{"formula": "the reaction CCCHCHCC* → CCHCHCC* + C* on Mo(111)", "xc": "harmonic transition-state theory on rev-vdW-DF2", "remark": "this method missed its lab check on barriers", "lg(k_fwd/s⁻¹) at 200 °C": 1.2, "lg(k_fwd/s⁻¹) at 300 °C": 3.3, "lg(k_fwd/s⁻¹) at 400 °C": 4.8, "lg(k_rev/s⁻¹) at 300 °C, site-normalised, unit coverages": 8.5}
{"formula": "clean tungsten (110) surface", "case": "reaction HfI4 → HfI3* + I* at a full inhibitor layer of trimethoxy(propyl)silane (bound by Si(nPr)(OMe)3 → SiC5H13O2* + CH2O* + ½ H2; 2.0 per nm²), less one molecule per cell,, A = 1.48 nm², P = 10 Pa", "xc": "transition-state theory on optB88-vdW//r²SCAN+rVV10", "remark": "not checked against measurements; its electronic state is in doubt; the product can fall back, so it assumes a further step that takes 1 s; the reference layer relaxed to a lower form; with estimated vibrations", "common logarithm of the net per-site reaction rate in s⁻¹ at 150 °C, competition from other reactions ignored": -3.0, "common logarithm of the net per-site reaction rate in s⁻¹ at 250 °C, competition from other reactions ignored": -2.3, "common logarithm of the net per-site reaction rate in s⁻¹ at 350 °C, competition from other reactions ignored": -1.8}
{"formula": "aqueous conversion of [Sn(OH)4(H2O)2] (distorted octahedral, singlet) to [Sn(OH)4] (tetrahedral, singlet)", "case": "equation balanced using liquid H2O", "xc": "LC-ωPBE-D3(BJ)/SMD//B3LYP-D4 with no outer waters", "remark": "not checked against measurements", "standard ΔG at 25 °C [kJ mol⁻¹]": 7.2}
{"formula": "CH₃NC(CH₂)O* + O* → CH₃NC(CH)O* + OH* step on the (101̄1) surface of Ru", "xc": "harmonic transition-state theory on optB88-vdW//rev-vdW-DF2", "remark": "the same calculation in rev-vdW-DF2 missed its lab check on barriers", "200 °C forward rate constant per site at unit coverages, log10(k/s⁻¹)": -0.6, "300 °C forward rate constant per site at unit coverages, log10(k/s⁻¹)": 1.8, "400 °C forward rate constant per site at unit coverages, log10(k/s⁻¹)": 3.5, "lg(k_rev/s⁻¹) at 300 °C, site-normalised, unit coverages": 5.0}
{"formula": "bixbyite In₂O₃", "sg": "Ia3̄", "case": "Mg_In, indium site of C2 point symmetry, charge q = +1, scattering from mobile carriers omitted", "xc": "r²SCAN + T-matrix and Boltzmann transport", "remark": "this method missed its lab check on dopants that give free carriers; the defect's scattering is probably a little low", "defect concentration at which κ_latt(300 K) is 10% below its defect-free value [per cm³]": 6.1e+19}
{"formula": "the gas-phase reaction SbH2(NEtMe) → SbH2(NHMe) + C2H4", "xc": "CCSD(T)//PBE0-D3(BJ)", "remark": "not checked against measurements", "H_TS − H_reactants at 298 K, single step [kJ mol⁻¹]": 260.0}
{"formula": "amorphous InGaZnO4 of low density (4.75 g/cm³)", "case": "H atom (neighbours Zn at 1.55 Å (which has 2 O); nearest O at 2.78 and 2.85 Å) at interstitial H (charge -1; as H on metal; nearest metals Zn at 1.6 Å, In at 2.5 Å, Zn at 2.7 Å, Zn at 3.0 Å and In at 3.1 Å)", "xc": "LAK on r²SCAN geometries", "remark": "such values missed their lab check, which had only other elements; a learned potential made the glass; usually not the lowest form at this charge; includes a lasting rearrangement of the glass", "²H quadrupole coupling constant C_Q [MHz]": 0.076, "EFG asymmetry parameter η": 0.07}
{"formula": "cubic Y₂O₃", "sg": "Ia3̄", "case": "Alᵢ", "xc": "r²SCAN", "remark": "the spin is unsure; a lower state may be missing", "number of unpaired electrons per defect of charge +3": 0.0, "number of unpaired electrons per defect of charge +2": 1}
{"formula": "(O₂)_i in a-GaZnO (Ga:Zn = 1:1)", "case": "charge -2, as a peroxide ion, with O bonded to Zn at 1.99 Å, and O bonded to Ga at 1.91 Å, Zn at 2.06 Å", "xc": "r²SCAN", "remark": "a learned potential made the glass", "O–O bond length [angstrom]": 1.497, "highest harmonic wavenumber of the defect with the host atoms frozen [cm⁻¹]": 850, "average partial charge of that oxygen from Bader analysis [e]": -0.72}
{"formula": "formation of Al(CH₃CH(CH₂)CH₃)Cl* and Cl* from Al(CH₃CH(CH₂)CH₃)Cl₂* on the Al₃Ta(110) surface terminated by aluminum", "xc": "optB88-vdW//rev-vdW-DF2", "remark": "this method puts whole depositions too far uphill", "ΔE_r (each adsorbed species calculated separately) [eV]": 0.49}
{"formula": "[Cu(NH₂OH)₂(H₂O)₄]²⁺ dissolved in water", "case": "octahedral, doublet, ligand bound by 1 O on N and 1 amine N, protonated at O on N and amine N; ligand, in any protonation state: hydroxylamine", "xc": "ωB97M-V/SMD//B3LYP-D4 with no outer waters", "HOMO energy level (E_HOMO) [eV]": -10.408, "LUMO energy (may be a diffuse state) [eV]": -0.716, "continuum solvation energy [kJ mol⁻¹]": -885.6, "dipole moment (origin at the center of mass) [D]": 9.53}
{"formula": "the reaction Ti(NH2)Cl2* → Ti(NH)Cl2* + H* on N/Ti-terminated TiN(100)", "xc": "harmonic transition-state theory on optB88-vdW//rev-vdW-DF2", "remark": "the same calculation in rev-vdW-DF2 missed its lab check on barriers", "lg(k_fwd/s⁻¹) at 200 °C": 3.4, "lg(k_fwd/s⁻¹) at 300 °C": 5.0, "lg(k_fwd/s⁻¹) at 400 °C": 6.1, "lg(k_rev/s⁻¹) at 300 °C, site-normalised, unit coverages": 6.4}
{"formula": "(Zn, Si) co-doped layered hexagonal AlN with 8.33% Zn and 8.33% Si on the cation sites, layers held flat", "case": "film constrained in plane to the (0001) net of the wurtzite phase, equibiaxial strain -1%, alloy modeled by one Al₄₀Zn₄Si₄N₄₈ SQS", "xc": "DFT-LDA", "remark": "not checked against measurements", "unit-cell parameter a [angstrom]": 3.053, "unit-cell parameter c [angstrom]": 4.485}
{"formula": "cleavage of hydrogen from surface-bound HCN, with CN and H both staying adsorbed, on TaSi₂(101̄2) terminated by silicon", "xc": "harmonic transition-state theory on RPBE//rev-vdW-DF2", "remark": "the surface itself rearranges", "lg(k_fwd/s⁻¹) at 200 °C": 3.5, "lg(k_fwd/s⁻¹) at 300 °C": 5.3, "lg(k_fwd/s⁻¹) at 400 °C": 6.6, "lg(k_rev/s⁻¹) at 300 °C, site-normalised, unit coverages": 7.4, "log10 γ at 300 °C, γ = reaction probability per gas-surface collision": -1.7}
{"formula": "CO* on Cl-precovered Rh(111), 3.0 Cl nm⁻²", "case": "lateral cell area: 1.01 nm²", "xc": "rev-vdW-DF2", "q_Bader(ads) [e]": -0.33, "ΔΦ_ads [eV]": 0.31, "upper end of the adsorbate's harmonic vibrational spectrum [cm⁻¹]": 1724}
{"formula": "gas-phase reaction Al(CH3CH(CH3)O)(CH3)2 + Si(OH)2(OSiH3)2 → Al(OSi(OH)(OSiH3)2)(CH3CH(CH3)O)(CH3) + CH4", "case": "second reactant: a molecular model of a geminal silanol; surface modeled: silica", "xc": "PBE0-D3(BJ)//ωB97X-D3(BJ)", "remark": "not checked against measurements; the new group bends back onto the metal, which a surface may not allow", "enthalpy change of the reaction at 298 K [kJ mol⁻¹]": -174.7}
{"formula": "amorphous Al₂O₃ with 7.2×10¹⁴ OH/cm²", "case": "reaction [C6H4N3]* + MoCl5 → Cl* + [C6H4N3]MoCl4 at a full inhibitor layer of benzotriazole (bound by benzotriazole + OH* → C6H4N3* + H2O; 3.6 per nm²), less one molecule per cell,, slab cell with a surface area of 1.11 nm²", "xc": "optB88-vdW//r²SCAN+rVV10", "remark": "not checked against measurements; one patch of a glass that a learned potential made; the slab has a lower form", "net reaction energy with reactants and products at infinite separation [eV]": 0.64}
{"formula": "CoSi2", "sg": "Fm-3m", "case": "interstitial Co, in an open site, not as a dumbbell, lowest such form found", "xc": "r²SCAN + dilute-defect thermodynamics", "remark": "not checked against measurements", "effective formation energy at 300 °C in the stoichiometric crystal [eV]": 0.62, "apparent defect formation energy at 300 °C, 0.2 at.% excess Co [eV]": 0.00, "apparent defect formation energy at 300 °C, 0.2 at.% excess Si [eV]": 1.01}
{"formula": "elementary step CHNH* → CNH* + H* on Si-terminated MoSi₂(101̄1) (hexagonal phase)", "xc": "rev-vdW-DF2", "remark": "this method missed its lab check", "forward barrier E_a,fwd, referenced to the adsorbed reactant [eV]": 1.45}
{"formula": "aluminum nitride AlN", "sg": "P6₃mc", "case": "hexagonal wurtzite, (0001)[11̄00] shear superimposed on a constant hydrostatic tensile preload of 2 GPa, other stresses relaxed, stress and strain zeroed after preloading", "xc": "r²SCAN", "bond distance r_Al–N (bond with the largest elongation, shear strain 35%) [angstrom]": 1.959}
{"formula": "hydroxylated (101) surface of α-cristobalite SiO₂, 4.9 OH nm⁻², all single silanols", "case": "reaction O-SiMe3* + BCl3 → O-BCl2* + SiMe3Cl (inhibitor's displacement; following O-H* + SiMe3(NMe2) → O-SiMe3* + HNMe2; the grafted Si is bonded to one O of the surface), lateral cell area of 1.63 nm²", "xc": "transition-state theory on HSE06-D3(BJ)//r²SCAN+rVV10", "remark": "not checked against measurements", "lg(k/s⁻¹), adsorbed state → TS, at 300 °C": -5.8, "lg(k/s⁻¹), adsorbed state → TS, at 400 °C": -3.2}
{"formula": "β-Si₃N₄(0001) with mixed NH₂ (6.0 per nm²) and NH (6.0 per nm²) termination", "case": "reaction N-H* + SiH(NMe2)3 → N-Si(NMe2)3* + H2 (first ligand exchange), lateral cell area of 1.50 nm²", "xc": "r²SCAN+rVV10", "remark": "this method missed its lab check on barriers; includes a rearrangement after desorption", "energetic span δE, max(E_j − E_i) with state j after state i, desorption included [eV]": 1.96}
{"formula": "gas-phase reaction CH3C(O)OH + Si(OH)3(Si(OH)3) → SiH(OH)3 + Si(OH)3(OC(O)(CH3))", "case": "second reactant: a molecular model of an oxygen vacancy, which is an Si-Si bond; surface modeled: silica", "xc": "transition-state theory with Eckart tunneling on ωB97M-V//ωB97X-D3(BJ)", "remark": "not checked against measurements", "log10(k_∞/k_coll) at 100 °C": -22.3, "log10(k_∞/k_coll) at 200 °C": -19.1, "log10(k_∞/k_coll) at 300 °C": -17.0, "log10(k_∞/k_coll) at 400 °C": -15.6}
{"formula": "the third transition state in the aqueous cleavage of the Si-O bond of SiF3-OSi(NH2)3 (a cluster model of silicon oxynitride) by acid hydrolysis with H3O⁺", "case": "3 further explicit waters, etchant at 1 mol/L, associative path; at this point: H transfer", "xc": "B3LYP-D4/C-PCM", "Si–O distance to the leaving group [angstrom]": 1.896, "abs(ν_imag) [cm⁻¹]": 332}